First-principles data

Task: estimate the transition-state theory on HSE06-D3(BJ)//r²SCAN+rVV10 result for the reaction Mo(MeCp)(CO)2(NO) → Mo(MeCp)(CO)(NO)* + CO (Mo(MeCp)(CO)2(NO) = dicarbonyl(methylcyclopentadienyl)(nitrosyl)molybdenum) on (3 NH₂ + 1 NH₃) per 4 top Al atoms on AlN(0001) (lateral cell area 1.00 nm², under 10 Pa of gas) (remark: r2SCAN+rVV10 missed its lab check on sticking probabilities; the polar slab has an unscreened field).
Answer: log10 of the net turnover frequency in s⁻¹ at 150 °C, neglecting competing reactions -13.4, log10 of the net turnover frequency in s⁻¹ at 250 °C, neglecting competing reactions -11.1, log10 of the net turnover frequency in s⁻¹ at 350 °C, neglecting competing reactions -9.5 and log10 of the net turnover frequency in s⁻¹ at 450 °C, neglecting competing reactions -8.3

Q: What does HSE06 on r²SCAN+rVV10 geometries give for wurtzite-structure Al₀.₆₇Sc₀.₃₃N with 8.33% of its cation sites occupied by Y (stress-free, Al₂₈Sc₁₆Y₄N₄₈ SQS supercell, one configuration) (remark: this method missed its lab check)?
A: The calculated bandgap (counting any defect levels) is 4.3 eV.

Task: estimate the HSE06 result for As at the S position (AsS) in greenockite (cadmium(II) sulfide) (remark: a charge may not be stable; an unsure finite-size correction; not checked against measurements).
Answer: (5+/3+) level relative to the valence band maximum 0.05 eV and (5+/3+) level's depth below the conduction band minimum 2.18 eV

Task: estimate the HSE06 on r²SCAN geometries result for an In atom (bonded to 6 O; 3.51 Å from the defect) at an O vacancy holding two H (charge 0; as two H on metals; the missing O was bonded to 1 In and 3 Zn; nearest metals Zn at 1.9 Å, Zn at 2.1 Å, In at 2.1 Å, Zn at 2.8 Å and Zn at 3.3 Å) in amorphous mixed oxide of indium, gallium and zinc in the atomic proportions 3:1:1 (remark: such values missed their lab check, which had only other elements; a learned potential made the glass).
Answer: C_Q (e²qQ/h) of ¹¹⁵In 220 MHz

Task: estimate the CCSD(T)//ωB97X-D3(BJ) result for the dissociation of gaseous Rh(C₂H₄)₂ into Rh(C₂H₄) and C₂H₄ (remark: not checked against measurements).
Answer: bond dissociation energy (BDE) at 0 K 1.45 eV

Task: estimate the r²SCAN+rVV10 result for HfO₂:La (Pca2₁, 12.5% cation-site substitution, 3.12% of O sites vacant for charge balance) ((111)-oriented film at 0% biaxial strain, single Hf₂₈La₄O₆₂ special quasirandom structure).
Answer: mean Born effective charge on La atoms 4.24 e, mean Born effective charge on Hf atoms 5.16 e and mean Born effective charge on O atoms -2.60 e

Q: What does PBEsol + defect scattering theory give for PdSi in Pnma (remark: not checked against measurements; this defect holds the excess only below a site fraction of about 6e-03 at 400 °C)?
A: The dilute-limit residual resistivity increase per at.% of excess Pd, off-stoichiometry accommodated by vacancies on the Si sublattice is 30.8 μΩ-cm and the dilute-limit residual resistivity increase per at.% of excess Si, off-stoichiometry accommodated by vacancies on the Pd sublattice is 35.8 μΩ-cm.

Task: estimate the r²SCAN+rVV10//rev-vdW-DF2 result for the loss of one H atom from adsorbed CH₃CC to the Al/Co-terminated CoAl(110) surface, leaving CH₂CC* and H* (remark: the same calculation in rev-vdW-DF2 missed its lab check; the slab's lower magnetic state isn't used).
Answer: activation energy from the adsorbed reactant 1.00 eV

Q: What does r2SCAN give for a Zn atom (bonded to 5 O; 3.49 Å from the defect) at interstitial H (charge -1; as H on metal; nearest metals Ga at 1.6 Å, Ga at 2.0 Å, Zn at 2.6 Å, Zn at 3.1 Å and In at 3.3 Å) in amorphous mixed oxide of indium, gallium and zinc in the atomic proportions 2:1:3 (remark: such values missed their lab check; a learned potential made the glass; usually not the lowest form at this charge; the sign means little, as η is near 1)?
A: The ⁶⁷Zn NMR quadrupolar coupling parameter C_Q is -14.8 MHz and the EFG tensor asymmetry is 0.99.

Task: estimate the transition-state theory on r²SCAN+rVV10 result for the reaction Hacac → acac* + H* (by O-H scission, with the H going to the surface's N; Hacac = acetylacetone (enol)) on clean TiN(100) (lateral cell area 1.16 nm², under 10 Pa of gas) (remark: this method missed its lab check on sticking probabilities; a structure isn't fully relaxed).
Answer: Arrhenius activation energy referenced to the adsorbed state at 250 °C 0.83 eV, log10 of the forward prefactor in s⁻¹ at 250 °C, with the adsorbed state as the initial state 14.4, log10 of the rate constant from the adsorbed state in s⁻¹ at 250 °C 6.4, log10 k_r (reverse reaction, k_r in s⁻¹) at 250 °C 10.3 and log₁₀ of the forward reaction rate per surface site (s⁻¹) at 250 °C, back reaction ignored 4.4

Task: estimate the LAK on r²SCAN geometries result for Sb-substituted SiGe (F-43m, 3.12% Sb occupancy on the Ge site, 7.3×10²⁰ cm⁻³) (non-SOC calculation, ordered alloy host at its undoped r2SCAN lattice constants, periodic neutral impurity array) (remark: not checked against measurements).
Answer: electron–dopant scattering potential (rms matrix element × cell volume) for states 0.57 Å⁻¹ apart and 0.04 eV from the band edge 3 eV Å³

Task: estimate the r²SCAN ΔSCF on HSE06 geometries result for the mean line of the regular N atoms inside the Al0.25Ga0.75N in a stack of coherently strained Al₀.₂₅Ga₀.₇₅N on GaN(0001) (remark: one small model of the interface; the alloy is an ordered stand-in; includes this model's interface dipole).
Answer: ΔBE(N 1s) vs. the GaN interior mean -0.05 eV

Task: estimate the RPBE-D3//r²SCAN+rVV10 result for AlMe3 adsorbed on bare tetragonal SrTiO3(001), SrO-ended (adsorbed as the whole molecule, 0.83 per square nanometre) (remark: not checked against measurements; the real surface's reconstruction is left out; counts from the monomer, though the vapour can be largely dimers).
Answer: adsorption energy (negative if bound) -2.92 eV

Q: What does harmonic transition-state theory on r²SCAN+rVV10//rev-vdW-DF2 give for *TaBr₃ → *TaBr₂ + *Br on TaSi₂(101̄2) (Si-terminated) (remark: the same calculation in rev-vdW-DF2 missed its lab check on barriers; the surface itself rearranges)?
A: The log10 of the forward rate constant in s⁻¹ at 200 °C is 8.6, the log10 of the forward rate constant in s⁻¹ at 300 °C is 9.3 and the log10 of the forward rate constant in s⁻¹ at 400 °C is 9.8.

Task: estimate the r²SCAN on HSE06 geometries result for N at an interstitial site (Nᵢ) in low quartz (silicon dioxide) (charge -2, spin 1/2, about C1 symmetry, nucleus: N with 2 Si at 1.73 to 1.76 Å, part of the defect and with the most spin) (remark: this charge is never the stable one; in a test radical the isotropic part was over 25% off the all-electron value).
Answer: isotropic hyperfine parameter A_iso of ¹⁴N 39.9 MHz and nitrogen-14 anisotropic hyperfine parameter (A∥ − a)/2 34.8 MHz

Task: estimate the ωB97M-V//ωB97X-D3(BJ) result for dissociative electron ionisation of an isolated GaHI₂ molecule into GaI₂⁺, atomic hydrogen and 2 outgoing electrons (remark: not checked against measurements).
Answer: thermochemical threshold at 0 K 10.45 eV

Q: What does a collision-limit estimate on ωB97M-V//PBE0-D3(BJ) give for the gas-phase reaction Hf(iBu)(OMe)3 → Hf(OMe)3 + iBu (remark: not checked against measurements)?
A: The log10 k_∞ (s⁻¹), upper bound, 200 °C is -12.4, the log10 k_∞ (s⁻¹), upper bound, 300 °C is -6.4 and the log10 k_∞ (s⁻¹), upper bound, 400 °C is -2.2.

Q: What does ωB97M-V//r²SCAN+rVV10 give for the reaction Ge2H6(g) → GeH3* + GeH3* (dissociative adsorption; GeH3 goes to the Ge atom and GeH3 to the Si atom) at the two atoms of one dimer (bare Si and bare Ge) on otherwise hydrogen-covered Si₀.₇₅Ge₀.₂₅(001)-(2×1) surface, epitaxially strained to the Si lattice parameter (−1.0%) (slab model with a 2.36 nm² lateral cell) (remark: not checked against measurements; one random arrangement of the alloy)?
A: The reactant adsorption energy (negative if bound) is -0.69 eV and the energy of reaction from isolated reactants to product, at the best site identified is -2.53 eV.

Q: What does r2SCAN give for Rh at the Zn position (RhZn) in wurtzite zinc(II) oxide?
A: The nearest-neighbour Rh–O distance, charge state +3 is 1.87 Å, the magnitude of the Rh displacement from its lattice site for defect charge +3 is 0.30 Å, the nearest-neighbour Rh–O distance, charge state +2 is 1.93 Å, the magnitude of the Rh displacement from its lattice site for defect charge +2 is 0.32 Å, the nearest-neighbour Rh–O distance, charge state 0 is 2.13 Å and the magnitude of the Rh displacement from its lattice site for defect charge 0 is 0.04 Å.

Q: What does one-shot HSE06 on r²SCAN+rVV10 orbitals and geometries give for a freestanding ZrO₂ membrane with (111) faces and 4 cation layers, derived from the polar oIII polymorph (Pca2_1) (spontaneous polarization along c, (1×2) supercell, 1 O²⁻/92 Å² shifted from the − face to the + face) (remark: this method missed its lab check; the k-mesh can miss a band edge)?
A: The bulk-based ionization potential (IP) of the positive polar face is 8.11 eV and the ionization energy from the bulk VBM at the negative polar surface is 7.88 eV.

Task: estimate the PBEsol result for the (21-33) twin boundary in hcp Ru (remark: not checked against measurements).
Answer: ideal work of separation 5.20 J/m²

Q: What does rev-vdW-DF2//r²SCAN+rVV10 give for NH3 adsorbed on fluorinated MgO(111), with 13.1 bridging F per nm² (adsorbed as the whole molecule, 1.09 per square nanometre) (remark: not checked against measurements)?
A: The adsorption energy (negative if bound) is -0.10 eV.

Q: What does transition-state theory on ωB97M-V//r²SCAN+rVV10 give for the reaction C3H9OSi* + H* → C3H10OSi at a full inhibitor layer of methoxytrimethylsilane (bound by SiMe3(OMe) + H* → SiC3H9* + CH4O; 2.5 per nm²) on amorphous HfO₂ with 6.7 OH/nm² (1.19 nm² of surface per supercell) (remark: r2SCAN+rVV10 missed its lab check on layers' densities and losses; one patch of a glass that a learned potential made)?
A: The forward Arrhenius activation energy at 250 °C is 0.78 eV, the log10[k₊ (s⁻¹)] for the forward reaction at 250 °C is 4.9, the log10 k_r (reverse reaction, k_r in s⁻¹) at 250 °C is 12.9, the Arrhenius activation energy for desorption of the gaseous product at 250 °C is 1.45 eV and the log10 k_des (k_des in s⁻¹) for the gaseous product at 250 °C is 4.4.

Task: estimate the rev-vdW-DF2 result for atomic O adsorbed on Si-terminated Mo5Si3(110).
Answer: net QTAIM charge on the adsorbate -1.34 e, change in work function due to adsorption of one adsorbate per 1.01 nm² 0.03 eV and harmonic ν_max of the adsorbate 494 1/cm

Task: estimate the CCSD(T)//PBE0-D3(BJ) result for the gas-phase reaction LiCp + H2O → Li(OH) + CpH (remark: not checked against measurements; the saddle lies below the separated products; the barrier from the reactants' complex may be much higher).
Answer: ΔH^‡ at 298 K for one step, referenced to isolated reactants 38.2 kJ/mol

Task: estimate the ωB97M-V/SMD//B3LYP-D4 result for the second transition state (TS2) on the pathway in which HF₂⁻ attacks Ge(SiH₃)(OH)₂-SiH₃ (a cluster representing SiGe) in water and breaks its Ge–Si bond (4 further explicit waters, etchant at 1 mol/L, direct path with no adduct; at this point: 2 H transfers).
Answer: central Ge atomic charge (IAO) 1.33 e and leaving Si atom charge (IAO) -0.09 e

Task: estimate the ωB97M-V//ωB97X-D3(BJ) result for gaseous RuI2(CO)3 (name: tricarbonyldiiodoruthenium).
Answer: Ru 4d character of the excess-electron orbital in the relaxed anion 43 %, I 5p character of the excess-electron orbital in the relaxed anion 15 %, C 2p character of the excess-electron orbital in the relaxed anion 14 %, C 2s character of the excess-electron orbital in the relaxed anion 13 %, O 2p character of the excess-electron orbital in the relaxed anion 6 % and fraction of the relaxed anion's excess-electron orbital outside the occupied free-atom shells 6 %

Task: estimate the B2GP-PLYP-D3(BJ)//ωB97X-D3(BJ) result for the gas-phase dissociative ionization e⁻ + AlMe(nBu) → Al(nBu) + CH3⁺ + 2 e⁻ (remark: not checked against measurements).
Answer: thermochemical threshold at 0 K 11.67 eV

Task: estimate the transition-state theory on rev-vdW-DF2//r²SCAN+rVV10 result for the reaction Mo(CO)6 → Mo(CO)5* + CO on Si(100)-(2×1):H with one H per dimer atom (lateral cell area 1.18 nm², under 10 Pa of gas) (remark: this method missed its lab check on sticking probabilities).
Answer: Arrhenius activation energy referenced to the adsorbed state at 250 °C 1.40 eV, log10 of the rate constant from the adsorbed state in s⁻¹ at 250 °C 0.1, log10 k_r (reverse reaction, k_r in s⁻¹) at 250 °C 5.1 and log10 of the reaction probability at 250 °C -14.1

Task: estimate the r²SCAN+rVV10 on rescaled rev-vdW-DF2 geometries result for a single fluorine atom substituted into the molybdenum lattice 3.0 Å beneath the (100) face (F moves off-site on relaxation) (remark: the same calculation in rev-vdW-DF2 missed its lab check on pure metals).
Answer: E_f(F_Mo) vs. HF(g) − 0.5 H₂(g) and solid Mo 3.45 eV and segregation energy ΔE_seg referenced to a like site 4.6 Å beneath the surface (negative values favour this site) -0.69 eV

Task: estimate the RPBE//r²SCAN+rVV10 result for the removal of one surface atom as Ni(g) on H-covered NiAl(110) at a coverage of 1.1 H atoms/nm², starting from the clean surface (periodic surface cell, 0.92 nm² in area) (remark: not checked against measurements; an upper bound).
Answer: lowest-energy removal cost among the sites examined, any ligands taken off the surface 5.10 eV

Task: estimate the scalar-relativistic CCSD(T) result for a free pair of neutral cobalt and krypton atoms (lowest electronic state obtained, classical binary collision, repulsive part of the potential only, energy in the centre-of-mass frame) (remark: not checked against measurements; less sure, as one determinant describes the pair poorly).
Answer: momentum-transfer cross section at 100 eV 3.76 Å², momentum-transfer cross section at 300 eV 2.36 Å², momentum-transfer cross section at 1000 eV 1.31 Å² and momentum-transfer cross section at 3000 eV 0.663 Å²